DFT results

Formula, Space group, Theory, Remark, Result, experiment
Sr2AlSbO6, R3, HSE06, -, calculated min. direct gap 5.59 eV; ρ 5.21 g/cm3; formation energy with respect to competing phases 93 meV per atom, -
SrNiSn3, I4mm, "phonons alone in r2SCAN, at 300 K", -, electron MFP at room temperature from r²SCAN 10.2 nm, -
Li4CuCl5, Cmmm, r2SCAN+rVV10, -, conduction-band effective mass 0.52 m_e, -
tetragonal CsLi3Cl4, "I-4m2, #119", r2SCAN, -, high-frequency dielectric constant ε∞ 2.52; wavenumber of the lowest optical phonon at the Γ point 58 cm^-1; frequency of the highest optical mode at the Γ point (LO–TO splitting included) 415 cm^-1; mean polar phonon frequency 120 cm^-1, -
monoclinic ClF, "P2_1/c, #14", "an independent-particle absorption spectrum (r2SCAN+rVV10, shifted to HSE06's gap)", -, birefringence (λ = 589 nm) 0.639; optical constant n at 589 nm 1.90; calculated absorption onset offset E_onset − Eg 0.62 eV, -
rhombohedral CaSnS3, "R-3, #148", HSE06, -, calculated band-gap energy 2.74 eV, "CaSnS3 (orthorhombic, Pnma): band gap 1.72 eV (film)"
orthorhombic PrPt, "Pnma, #62", r2SCAN+rVV10, 4f levels left out, calculated band-gap energy 0.00 eV, -
tetragonal HfZr2Ga2, "P4/mbm, #127", r2SCAN, -, cell volume per atom 19.7 Å³/atom, -
Pd5InSi, P4/mmm, "phonons alone in r2SCAN, at 300 K", -, electron MFP at room temperature from r²SCAN 20.0 nm, -
tetragonal IrAl4Ge, "I4/mcm, #140", r2SCAN, -, magnetic moment 0.00 Bohr magnetons per atom, -
vulcanite CuTe, "Pmmn, #59", r2SCAN+rVV10, -, magnetic moment 0.00 Bohr magnetons per atom, -
orthorhombic NiTeO4, "Cmmm, #65", r2SCAN+rVV10, -, max. atomic moment 1.64 μ_B; net magnetization 0.00 T; ferromagnetic stabilization energy relative to the lowest competing magnetic order -32 meV per magnetic atom, -